[DFT (PBE)] alpha-Ga2O3 in R-3c, (10-11) surface, 4.1 Å film (remark: doubtful: it includes the strain energy of another functional's geometry): surface formation energy = 1.5 J/m2
[DFT-LDA] monoclinic FeSbS (010) surface in P21/c, film 5.8 angstroms in thickness (remark: doubtful: it includes the strain energy of another functional's geometry): surface formation energy = 1.5 J/m2
[DFT (PBE)] β-tin nitride (0001) surface, film 8.7 angstroms in thickness: surface formation energy = 1.5 J/m2
[SevenNet-l3i5 (machine-learned potential)] orthorhombic KNaLi2Te2 (110) surface in Pmma, film 7.0 angstroms in thickness: surface formation energy = 0.3 J/m2
[DFT (PBEsol)] orthorhombic TiTaGe2Si2 (110) surface in F222, film 8.5 angstroms in thickness: surface formation energy = 2.3 J/m2
[DFT (PBEsol)] trigonal silver indium selenide (11-20) surface in P3m1, film 4.3 angstroms in thickness: surface formation energy = 0.2 J/m2
[DFT (r2SCAN)] Ga5AlN6 in P31m, (10-10) surface, 4.8 Å film: surface formation energy = 2.1 J/m2
[DFT (PBEsol)] delafossite silver gallium oxide (10-10) surface in R-3m, film 4.3 angstroms in thickness: surface formation energy = 1.9 J/m2
[PBE+D3(BJ)] monoclinic NaOH in P21/m, (010) surface, 5.1 Å film (remark: doubtful: it includes the strain energy of another functional's geometry): surface formation energy = 0.7 J/m2
[r2SCAN+rVV10] monoclinic HgP4 (010) surface in P21/c, film 10.4 angstroms in thickness: surface formation energy = 0.8 J/m2
[SevenNet-0 (machine-learned potential)] SiGe2N4 in P21/m, (010) surface, 7.6 Å film: surface formation energy = 2.0 J/m2
[SevenNet-0 (machine-learned potential)] alpha-vanadium pentoxide (010) surface in Pmmn, film 11.5 angstroms in thickness: surface formation energy = 0.5 J/m2
[DFT (PBEsol)] MgPb in Pmma, (100) surface, 16.0 Å film (remark: doubtful: the cells may differ in a second way, such as a distortion that only some of them made, so their differences needn't come from the stated change): surface formation energy = 0.5 J/m2
[MACE-MPA-0 (machine-learned potential)] wurtzite indium antimonide (10-10) surface in P63mc, film 12.1 angstroms in thickness: surface formation energy = 0.4 J/m2
[SevenNet-l3i5 (machine-learned potential)] monoclinic HZO (010) surface in Pc, film 15.1 angstroms in thickness: surface formation energy = 1.6 J/m2
[MACE-MPA-0 (machine-learned potential)] orthorhombic Pb3HgSeTe3 (010) surface in Amm2, film 6.1 angstroms in thickness: surface formation energy = 0.3 J/m2